We ran PW91 on an isolated sheet of Mo2 Nb2 S5 Se3 (both in-plane lattice constants changed by +3%) and found that its vacuum work function is 5.95 eV.

We ran PET-OMat-S (machine-learned potential) on Ni1 S2 Sb1 Te2 [#187] and found that its E_f is 0.07 eV per atom.

We ran SevenNet-l3i5 (machine-learned potential) on ZrMoN2 (zirconium molybdenum nitride) [#164] and found that its lowest optical-branch frequency at the BZ center (negative for an imaginary mode) is 83.20 1/cm.

We ran DFT-PBEsol on PtBiSb (platinum bismuth antimonide) [#146] (-1.5% biaxial strain parallel to (0001)) and found that its near-Fermi-level density of states (DOS, window half-width ≈ 0.4 eV) is 0.266 states/eV per atom, its E_strain is 4.698 meV atom⁻¹ and its ⟨σ∥⟩ (tension positive) is -2.330 GPa.

We ran DFT-PBEsol on NaFeSn2O6 [C2/c] (spins alternating (001) planes) and found that its largest local magnetic moment (spin contribution) is 3.894 μB and its energy difference E − E(FM start) is -76.91 meV per Fe atom.

When ZrNbO4 (zirconium niobium oxide) [#123] is calculated with DFT-r2SCAN, the mean atomic volume is 10.6 Å3/atom.

We ran PBE+U on Cr7MnO12 (chromium manganese oxide) [#148] and found that its mean atomic volume is 10.1 Å3/atom.

When a sheet of MnLa2Se2Te2 is calculated with DFT-HSE06, the E_vac − E_VBM is 6.58 eV.

We ran DFT-PBE on Ge1 Ni1 Pt3 Si3 [#6] and found that its near-Fermi-level density of states (DOS, window half-width ≈ 0.2 eV) is 0.280 states/eV per atom.

When Ag2AuSn [P3m1] is calculated with DFT-PBEsol (remark: doubtful), the near-Fermi-level density of states (DOS, window half-width ≈ 0.2 eV) is 0.303 states/eV per atom and the ⟨vF⟩ is 11.09 10⁵ m/s.

When LiZnP [F-43m] (+2.25% uniaxial strain along [110], other dimensions held) is calculated with HSE06@PBE, the calculated Eg (direct) is 2.432 eV.

When NiTi [P21/m] (-4.5% biaxial strain in the (010) plane) is calculated with rev-vdW-DF2, the calculated band gap is 0.00 eV. Experimentally, unstrained NiTi (martensite, P21/m) has a band gap of 0 eV (metallic, no gap).

When Hf4TiN5 (hafnium titanium nitride) [#139] (-0.5% biaxial strain parallel to (001)) is calculated with DFT-r2SCAN, the a-axis length is 3.140 Å, the cell length c is 22.50 Å, the density ρ is 12.45 g/cm³, the avg. NN distance rNN is 2.198 Å, the shortest N nearest-neighbour distance is 2.145 Å and the longest N bond length in the first coordination shell is 2.298 Å.

When K2HfF6 (potassium hafnium fluoride) [#15] (+1% biaxial strain parallel to (001)) is calculated with DFT-PBEsol, the calculated band gap is 6.65 eV.

When Ruddlesden-Popper Sr2TiO4 [I4/mmm] (-1% uniaxial strain along [100]) is calculated with PET-OMat-S (machine-learned potential), the E_strain is 0.933 meV atom⁻¹ and the uniaxial stress σ (positive in tension) is -2.148 GPa.

When Pb3ZrHf2O9 (lead zirconium hafnium oxide) [#6] (at the lattice parameters of Pb3ZrTi2O9) is calculated with DFT-PBE, the avg. NN distance rNN is 2.095 Å and the average nearest-neighbor distance at the 5-coordinate Hf site is 2.017 Å.

We ran DFT-PBEsol on LuScO3 [R3m] (+1.5% uniaxial strain along [0001]) and found that its E_strain is 1.365 meV atom⁻¹ and its uniaxial stress σ (positive in tension) is 2.481 GPa.

When CsAg3Co4F12 (cesium silver cobalt fluoride) [#38] is calculated with PBE+U, the mean atomic volume is 13.8 Å3/atom.

When TaNb3As2P2 [Cm] is calculated with TPSS (remark: doubtful: it includes the strain energy of another functional's geometry), the E_f is -0.82 eV per atom.

We ran PET-OMAD-S (machine-learned potential) on In2AuP3 [P3m1] (remark: without LO-TO splitting) and found that its top zone-centre optical mode is 314 1/cm.

When Ge3 Si3 V10 [#189] is calculated with DFT-PBEsol, the mean atomic volume is 13.3 Å3/atom.

When intermetallic CoFeNi2 [#99] (uniaxial strain ∥ [001]: -2%) is calculated with DFT-PBE, the ⟨ε⊥⟩ is 0.722 %.

When Li2MgMn3O8 (lithium magnesium manganese oxide) [#166] is calculated with DFT-r2SCAN, the calculated band gap is 2.06 eV.

When BaCaNb2O6 [P4/mmm] (-0.75% biaxial strain in the (110) plane) is calculated with DFT-PBEsol, the mean atomic volume is 13.0 Å3/atom.